{"compound": "monoclinic Ca8Ru3N8", "space_group": "C2/m", "method": "DFT (r2SCAN)", "Ru 4d orbital occupancy per atom": 6.7, "centre of gravity of the occupied Ru 4d states with respect to the top of the valence band [eV]": -3.63, "N 2p orbital occupancy per atom": 4.4, "centre of gravity of the occupied N 2p states with respect to the top of the valence band [eV]": -3.82}
{"compound": "cubic Co21Ge2B6", "space_group": "Fm-3m", "method": "DFT (r2SCAN)", "B 2p orbital occupancy per atom": 2.8, "occupied B 2p band centre relative to EF [eV]": -4.67}